{"compound": "O absorbed interstitially just under the Si-terminated Mo3Si(110) surface", "system": "the most weakly bound atom of an adsorbed layer of 4.4 O atoms/nm² (3 per cell), with the others left on the surface, most stable site 2.15 to 4.3 Å deep", "method": "BEEF-vdW on rescaled rev-vdW-DF2 geometries", "remark": "the same calculation in rev-vdW-DF2 missed its lab check on pure metals", "E_rel with respect to O_ads [eV]": 3.40}
{"compound": "O absorbed interstitially just beneath the NiSi(111) surface with Ni/Si termination", "system": "axes b < a < c, the most weakly bound atom of an adsorbed layer of 10.4 O atoms/nm² (8 per cell), with the others left on the surface, most stable site 2.15 to 4.3 Å deep", "method": "r2SCAN+rVV10 on rescaled rev-vdW-DF2 geometries", "remark": "the same calculation in rev-vdW-DF2 missed its lab check on pure metals; the layer reconstructs the surface, and other reconstructions may be lower", "E_rel with respect to O_ads [eV]": 2.66}
{"compound": "O absorbed interstitially just beneath the IrAl(110) surface with Al/Ir termination", "system": "the most weakly bound atom of an adsorbed layer of 9.8 O atoms/nm² (5 per cell), with the others left on the surface, most stable site 2.15 to 4.3 Å deep", "method": "r2SCAN+rVV10 on rescaled rev-vdW-DF2 geometries", "remark": "the same calculation in rev-vdW-DF2 missed its lab check on pure metals; a whole plane shifted sideways, so it may depend on the slab's size; metastable, as a structure with a displaced host atom lies lower", "E_rel with respect to O_ads [eV]": 3.76}
{"compound": "subsurface interstitial O under the Ni-terminated δ-Ni2Si(100) surface", "system": "axes b < a < c, the most weakly bound atom of an adsorbed layer of 9.6 O atoms/nm² (5 per cell), with the others left on the surface, most stable site 2.15 to 4.3 Å deep", "method": "rev-vdW-DF2", "remark": "this method missed its lab check on pure metals; reference state: metastable, as a structure with another adatom moved lies lower", "E_rel with respect to O_ads [eV]": 1.67}
{"compound": "subsurface interstitial O under the Al-terminated θ-CuAl2(001) surface", "system": "the most weakly bound atom of an adsorbed layer of 9.6 O atoms/nm² (7 per cell), with the others left on the surface, most stable site up to 2.15 Å deep", "method": "r2SCAN+rVV10 on rescaled rev-vdW-DF2 geometries", "remark": "the same calculation in rev-vdW-DF2 missed its lab check on pure metals; the layer reconstructs the surface, and other reconstructions may be lower; a host atom moved far off its site", "E_rel with respect to O_ads [eV]": -0.16}
{"compound": "O absorbed interstitially just beneath the RhAl(110) surface with Al/Rh termination", "system": "the most weakly bound atom of an adsorbed layer of 10.6 O atoms/nm² (8 per cell), with the others left on the surface, most stable site up to 2.15 Å deep", "method": "r2SCAN+rVV10 on rescaled rev-vdW-DF2 geometries", "remark": "the same calculation in rev-vdW-DF2 missed its lab check on pure metals; the layer reconstructs the surface, and other reconstructions may be lower; a whole plane shifted sideways, so it may depend on the slab's size; metastable, as a structure with another adatom moved lies lower", "E_rel with respect to O_ads [eV]": 1.70}
{"compound": "subsurface interstitial O under the Si-terminated CoSi2(111) surface", "system": "the most weakly bound atom of an adsorbed layer of 4.0 O atoms/nm² (2 per cell), with the others left on the surface, most stable site 2.58 to 5.16 Å deep", "method": "rev-vdW-DF2", "remark": "this method missed its lab check on pure metals; the thin clean slab is slightly more stable with its upper planes slid; a whole plane shifted sideways, so it may depend on the slab's size", "E_rel with respect to O_ads [eV]": 1.40}
{"compound": "subsurface O_i in Ir(111)", "system": "the most weakly bound atom of an adsorbed layer of 5.2 O atoms/nm² (3 per cell), with the others left on the surface, most stable site 2.15 to 4.3 Å deep", "method": "r2SCAN+rVV10 on rescaled rev-vdW-DF2 geometries", "remark": "the same calculation in rev-vdW-DF2 missed its lab check on pure metals", "E_rel with respect to O_ads [eV]": 3.77}
{"compound": "interstitial O in the subsurface of Si-terminated tetragonal WSi2(112)", "system": "the most weakly bound atom of an adsorbed layer of 4.8 O atoms/nm² (4 per cell), with the others left on the surface, most stable site up to 2.15 Å deep", "method": "r2SCAN+rVV10 on rescaled rev-vdW-DF2 geometries", "remark": "the same calculation in rev-vdW-DF2 missed its lab check on pure metals", "E_rel with respect to O_ads [eV]": 2.54}
{"compound": "subsurface interstitial O under the Si-terminated IrSi(011) surface", "system": "axes b < a < c, the most weakly bound atom of an adsorbed layer of 5.1 O atoms/nm² (4 per cell), with the others left on the surface, most stable site 2.15 to 4.3 Å deep", "method": "r2SCAN+rVV10 on rescaled rev-vdW-DF2 geometries", "remark": "the same calculation in rev-vdW-DF2 missed its lab check on pure metals; the layer reconstructs the surface, and other reconstructions may be lower; a whole plane shifted sideways, so it may depend on the slab's size; metastable, as a structure with another adatom moved lies lower; reference state: metastable, as a structure with a displaced host atom lies lower", "E_rel with respect to O_ads [eV]": 1.90}
{"compound": "O absorbed interstitially just beneath the CoAl(110) surface with Al/Co termination", "system": "the most weakly bound atom of an adsorbed layer of 10.3 O atoms/nm² (7 per cell), with the others left on the surface, most stable site 2.15 to 4.3 Å deep", "method": "rev-vdW-DF2", "remark": "this method missed its lab check on pure metals; magnetic, but relaxed without spin; reference state: magnetic, but relaxed without spin", "E_rel with respect to O_ads [eV]": 2.35}
{"compound": "subsurface interstitial O under the Al/Sc-terminated Al3Sc(111) surface", "system": "the most weakly bound atom of an adsorbed layer of 4.6 O atoms/nm² (4 per cell), with the others left on the surface, most stable site up to 2.15 Å deep", "method": "r2SCAN+rVV10 on rescaled rev-vdW-DF2 geometries", "remark": "the same calculation in rev-vdW-DF2 missed its lab check on pure metals", "E_rel with respect to O_ads [eV]": 0.72}
{"compound": "O absorbed interstitially just beneath the NiAl(110) surface with Al/Ni termination", "system": "the most weakly bound atom of an adsorbed layer of 10.0 O atoms/nm² (7 per cell), with the others left on the surface, most stable site 2.15 to 4.3 Å deep", "method": "rev-vdW-DF2", "remark": "this method missed its lab check on pure metals", "E_rel with respect to O_ads [eV]": 1.61}
{"compound": "interstitial O in the subsurface of Si-terminated C54-TiSi2(111)", "system": "axes a < b < c, the most weakly bound atom of an adsorbed layer of 10.3 O atoms/nm² (7 per cell), with the others left on the surface, most stable site 2.15 to 4.3 Å deep", "method": "BEEF-vdW on rescaled rev-vdW-DF2 geometries", "remark": "the same calculation in rev-vdW-DF2 missed its lab check on pure metals; the clean surface is partly reconstructed; reference state: metastable, as a structure with one of the layer's atoms under the surface lies lower", "E_rel with respect to O_ads [eV]": 2.45}
{"compound": "O absorbed interstitially just under the Al-terminated Al3Ta(110) surface", "system": "the most weakly bound atom of an adsorbed layer of 10.0 O atoms/nm² (7 per cell), with the others left on the surface, most stable site 2.15 to 5 Å deep", "method": "r2SCAN+rVV10 on rescaled rev-vdW-DF2 geometries", "remark": "the same calculation in rev-vdW-DF2 missed its lab check on pure metals; reference state: metastable, as a structure with one of the layer's atoms under the surface lies lower", "E_rel with respect to O_ads [eV]": 2.11}
{"compound": "O absorbed interstitially just under the Si-terminated NiSi2(111) surface", "system": "the most weakly bound atom of an adsorbed layer of 5.9 O atoms/nm² (3 per cell), with the others left on the surface, most stable site up to 2.58 Å deep", "method": "RPBE on rescaled rev-vdW-DF2 geometries", "remark": "the same calculation in rev-vdW-DF2 missed its lab check on pure metals; the layer reconstructs the surface, and other reconstructions may be lower; a whole plane shifted sideways, so it may depend on the slab's size; reference state: metastable, as a structure with a displaced host atom lies lower", "E_rel with respect to O_ads [eV]": 1.01}
{"compound": "subsurface interstitial O under the Al-terminated γ-TiAl(110) surface", "system": "indices of the four-atom cell, the most weakly bound atom of an adsorbed layer of 4.4 O atoms/nm² (3 per cell), with the others left on the surface, most stable site up to 2.15 Å deep", "method": "r2SCAN+rVV10 on rescaled rev-vdW-DF2 geometries", "remark": "the same calculation in rev-vdW-DF2 missed its lab check on pure metals; the slab may have a lower magnetic state", "E_rel with respect to O_ads [eV]": 0.65}
{"compound": "subsurface O_i in Cu(111)", "system": "the most weakly bound atom of an adsorbed layer of 5.9 O atoms/nm² (3 per cell), with the others left on the surface, most stable site 2.15 to 4.3 Å deep", "method": "rev-vdW-DF2", "remark": "this method missed its lab check on pure metals; metastable, as a structure with another adatom moved lies lower", "E_rel with respect to O_ads [eV]": 1.51}